Calculated properties

Task: estimate the r2SCAN+U result for B4DyFe3O12 (No. 152).
Answer: B/G 2.38, longitudinal speed of sound 7.40 km/s, transverse wave speed c$_{T}$ 3.84 km/s, Debye-averaged speed of sound 4.30 km/s, θ$_{D}$ 596 K and amorphous limit of the lattice thermal conductivity 1.8 W/(m K)

Task: estimate the r²SCAN result for Al$_{2}$TeO$_{6}$ (P321).
Answer: B/G 1.63, longitudinal speed of sound 8.50 km/s, transverse wave speed c$_{T}$ 4.94 km/s, Debye-averaged speed of sound 5.48 km/s, θ$_{D}$ 767 K and amorphous limit of the lattice thermal conductivity 2.3 W/(m K)

Q: What does r²SCAN give for MoCoSi (Pnma) (remark: metallic, and in good metals electrons carry most of the heat)?
A: The B/G is 2.09, the longitudinal speed of sound is 7.10 km/s, the transverse wave speed c$_{T}$ is 3.84 km/s, the Debye-averaged speed of sound is 4.28 km/s, the θ$_{D}$ is 550 K and the amorphous limit of the lattice thermal conductivity is 1.5 W/(m K).

Task: estimate the r2SCAN+rVV10 result for BaZnCl4 (Pbcn).
Answer: B/G 2.57, longitudinal speed of sound 3.59 km/s, transverse wave speed c$_{T}$ 1.82 km/s, Debye-averaged speed of sound 2.04 km/s, θ$_{D}$ 200 K and amorphous limit of the lattice thermal conductivity 0.44 W/(m K)

Task: estimate the r²SCAN result for KZn2BO3Cl2 (No. 155).
Answer: B/G 2.35, longitudinal speed of sound 4.49 km/s, transverse wave speed c$_{T}$ 2.34 km/s, Debye-averaged speed of sound 2.62 km/s, θ$_{D}$ 284 K and amorphous limit of the lattice thermal conductivity 0.68 W/(m K)

Task: estimate the r²SCAN result for Ti4BC2 (Cmcm) (remark: metallic, and in good metals electrons carry most of the heat).
Answer: B/G 1.56, longitudinal speed of sound 9.11 km/s, transverse wave speed c$_{T}$ 5.36 km/s, Debye-averaged speed of sound 5.94 km/s, θ$_{D}$ 782 K and amorphous limit of the lattice thermal conductivity 2.2 W/(m K)

Q: What does r²SCAN give for Ti$_{2}$Rh$_{9}$Pd (P4/mmm) (remark: metallic, and in good metals electrons carry most of the heat)?
A: The B/G is 1.93, the longitudinal speed of sound is 6.17 km/s, the transverse wave speed c$_{T}$ is 3.41 km/s, the Debye-averaged speed of sound is 3.80 km/s, the θ$_{D}$ is 470 K and the amorphous limit of the lattice thermal conductivity is 1.2 W/(m K).

Q: What does r²SCAN give for Pt$_{2}$ZrIn (Fm$\bar{3}$m) (remark: metallic, and in good metals electrons carry most of the heat)?
A: The B/G is 7.55, the longitudinal speed of sound is 3.87 km/s, the transverse wave speed c$_{T}$ is 1.30 km/s, the Debye-averaged speed of sound is 1.48 km/s, the θ$_{D}$ is 168 K and the amorphous limit of the lattice thermal conductivity is 0.52 W/(m K).

Q: What does r²SCAN give for ZrNb2Sb (Cmcm) (remark: metallic, and in good metals electrons carry most of the heat)?
A: The B/G is 2.82, the longitudinal speed of sound is 5.12 km/s, the transverse wave speed c$_{T}$ is 2.51 km/s, the Debye-averaged speed of sound is 2.82 km/s, the θ$_{D}$ is 308 K and the amorphous limit of the lattice thermal conductivity is 0.76 W/(m K).

Task: estimate the r²SCAN result for Ba$_{2}$Zn$_{4}$Ga (P2$_{1}$/m) (remark: metallic, and in good metals electrons carry most of the heat).
Answer: B/G 3.17, longitudinal speed of sound 2.91 km/s, transverse wave speed c$_{T}$ 1.37 km/s, Debye-averaged speed of sound 1.54 km/s, θ$_{D}$ 156 K and amorphous limit of the lattice thermal conductivity 0.36 W/(m K)

Task: estimate the r2SCAN+rVV10 result for Hg4CdS5 (P3m1).
Answer: B/G 4.52, longitudinal speed of sound 3.38 km/s, transverse wave speed c$_{T}$ 1.40 km/s, Debye-averaged speed of sound 1.58 km/s, θ$_{D}$ 160 K and amorphous limit of the lattice thermal conductivity 0.40 W/(m K)

Q: What does r2SCAN+rVV10 give for Co(CH$_{4}$N$_{2}$S)$_{2}$(SCN)$_{2}$ (P$\bar{1}$)?
A: The B/G is 1.91, the longitudinal speed of sound is 4.40 km/s, the transverse wave speed c$_{T}$ is 2.44 km/s, the Debye-averaged speed of sound is 2.72 km/s, the θ$_{D}$ is 356 K and the amorphous limit of the lattice thermal conductivity is 1.0 W/(m K).

Task: estimate the r2SCAN+rVV10 result for PtSnSe$_{4}$ (C2/m).
Answer: B/G 1.64, longitudinal speed of sound 3.25 km/s, transverse wave speed c$_{T}$ 1.89 km/s, Debye-averaged speed of sound 2.09 km/s, θ$_{D}$ 217 K and amorphous limit of the lattice thermal conductivity 0.47 W/(m K)

Task: estimate the r2SCAN+rVV10 result for CaCl$_{2}$·4H$_{2}$O (P$\bar{1}$).
Answer: B/G 2.16, longitudinal speed of sound 5.10 km/s, transverse wave speed c$_{T}$ 2.73 km/s, Debye-averaged speed of sound 3.04 km/s, θ$_{D}$ 416 K and amorphous limit of the lattice thermal conductivity 1.2 W/(m K)

Task: estimate the r²SCAN result for Y2NiCu2 (C2/m) (remark: metallic, and in good metals electrons carry most of the heat).
Answer: B/G 3.03, longitudinal speed of sound 3.82 km/s, transverse wave speed c$_{T}$ 1.83 km/s, Debye-averaged speed of sound 2.06 km/s, θ$_{D}$ 230 K and amorphous limit of the lattice thermal conductivity 0.58 W/(m K)

Q: What does r²SCAN give for Sc$_{4}$AlC$_{2}$S (P$\bar{6}$m2) (remark: metallic, and in good metals electrons carry most of the heat)?
A: The B/G is 1.45, the longitudinal speed of sound is 7.90 km/s, the transverse wave speed c$_{T}$ is 4.74 km/s, the Debye-averaged speed of sound is 5.24 km/s, the θ$_{D}$ is 611 K and the amorphous limit of the lattice thermal conductivity is 1.5 W/(m K).